Calculated properties

orthorhombic FeV15 in Cmmm, orthorhombic / PET-OMat-S (machine-learned potential) / cell volume per atom: 13.2 Å^3/atom
NaC12, nanosheet / DFT (r2SCAN) / average nearest-neighbor distance: 1.523 Å / thickness between the outermost atoms: 4.478 Å / unit cell dimension a: 4.288 Å / average distance from the Na site to its 12 nearest neighbors: 2.657 Å
CdGeO3 perovskite in Pnma, orthorhombic / MS2 (remark: doubtful: it includes the strain energy of another functional's geometry) / ΔHf: -1.50 eV/atom
orthorhombic PtFe3Zr8 in C222, orthorhombic, [001], [010] shear strain component = +3.6% / DFT-LDA / electronic density of states near the Fermi level (within about 0.4 eV): 1.106 states/eV per atom
orthorhombic Sn2CuBa in Cmcm, orthorhombic / GAM / ΔHf: -0.21 eV/atom
ordered In0.75Ga0.25Te, nanosheet, uniaxial strain of +0.75% parallel to the shortest primitive vector / DFT (r2SCAN) / unit cell dimension a: 4.302 Å / cell length b: 7.391 Å / average nearest-neighbor distance: 2.738 Å / thickness between the outermost atoms: 5.520 Å / shortest Ga–X distance (X in the first shell): 2.637 Å / maximum distance from Ga to its first-shell neighbors: 2.728 Å
tetragonal Nb3As2 in P4/m, tetragonal / DFT-LDA (remark: doubtful: it includes the strain energy of another functional's geometry) / ΔHf: -0.63 eV/atom
rosiaite-type SrSb2O6 / PBE0@PBE / theoretical minimum direct band gap: 5.672 eV
monoclinic Cu4CdCaO6 in P2_1/m, monoclinic / DFT (PBEsol) / ΔHf: -1.07 eV/atom
monoclinic CBr3F3Ge in C2/m, monoclinic, in the unit cell of CCl3F3Ge / SOGGA11 / theoretical minimum direct band gap: 3.818 eV
orthorhombic ZrSiO4 in Pmmm, orthorhombic / DFT (PBEsol) / average electron effective mass: 0.62 m_0
Cs3SbF6 in R3 / SevenNet-l3i5 (machine-learned potential) / Hill-averaged shear modulus GH: 6.76 GPa / Young's modulus (Voigt–Reuss–Hill average): 18.38 GPa / C11: 35.92 GPa / C12: 22.70 GPa / C13: 14.11 GPa / C33: 27.07 GPa